Calculated properties

compound  symmetry  case  functional  remark  result
CaPtO3  Pnma, orthorhombic  calculated at 300 K  DFT (r2SCAN)  -  phonon thermal conductivity (κph) 5.0 W/(m K); monoisotopic lattice thermal conductivity 5.0 W/(m K); lattice thermal conductivity at a grain size of 100 nm 3.7 W/(m K); lattice thermal diffusivity 1.8 mm²/s; volumetric heat capacity at constant volume 2.78 MJ/(m³ K); Cv-weighted anharmonic phonon linewidth as % of frequency 3.5
indium(II) sulfide  P-6m2, hexagonal  -  HSE06 with spin–orbit coupling  -  intrinsic charge-carrier density (ni, 900 K) 8.4e+14 cm^-3
weberite-type La3TaO7  -  -  DFT (r2SCAN)  has imaginary modes  minimum phonon frequency (negative if imaginary) -11 cm-1; frequency of the highest phonon mode 815 cm-1
Cd4ZnS5  R3m  -  r²SCAN with spin–orbit coupling  -  S_undoped(900 K) -687 μV/K